First-principles data

Task: estimate the PBEsol result for tetragonal CaNiZnP$_2$(100) (I$\bar{4}$m2) (film thickness 7.7 Å) (remark: doubtful).
Answer: electronic density of states near the Fermi level (within about 0.2 eV) 0.491 states/eV per atom

Q: What does PBEsol give for the point defect V$_{\mathrm{Ga}}^{0}$ in zinc-blende gallium(III) phosphide (F$\bar{4}$3m) (supercell size: 32 atoms) (remark: doubtful: the moment doesn't fit the electron count, so bands are partly filled on this k-mesh)?
A: The net spin magnetic moment per cell is 1.889 Bohr magnetons and the maximum atom-resolved spin moment is 0.163 Bohr magnetons.

Task: estimate the PBE result for Nb4TaC5 (Amm2).
Answer: electronic density of states near the Fermi level (within about 0.4 eV) 0.767 states/eV per atom

Task: estimate the PBE result for Ni substituting for Co in CoWP (Pnma) (1 in 8).
Answer: ΔE$_{sub}$ 0.39 eV